DFT results

Within PBEsol on HSE06 geometries, a native oxygen interstitial paired with indium-site hafnium in InGaZnO₄ (P2/m, No. 10) (Ga and Zn ordered in rows, charge +2, spin 1/2, on the In site with 6 O at a mean 2.19 Å, about Cs symmetry, nucleus: In with 6 O at 2.09 to 2.27 Å, 2.98 Å from the atom with the most spin, mean of 2 alike) (remark: the isotropic part lacks core polarization) is found to have an isotropic part of the ¹¹⁵In hyperfine interaction of -30.2 MHz and an axial component of the ¹¹⁵In hyperfine tensor, (A∥ − a_iso)/2 of 7.05 MHz. Indium-site zinc in c-In₂O₃ (charge +1, spin 1, on the In site with 6 O at a mean 2.19 Å, about C2 symmetry, nucleus: In with 6 O at 2.15 to 2.26 Å, 2.26 Å from the atom with the most spin, mean of 2 alike) was studied in r2SCAN on HSE06 geometries (remark: a lower, rearranged state exists; the isotropic part lacks core polarization), where its isotropic part of the ¹¹⁵In hyperfine interaction equals -35.6 MHz and its axial component of the ¹¹⁵In hyperfine tensor, (A∥ − a_iso)/2 equals -1.03 MHz.